Computed values

When the point defect Ru_Co in BaLa2Co (R3m, #160) (1 in every 7 substituted) is calculated with PET-OMat-S (machine-learned potential), the substitution energy is -0.38 eV.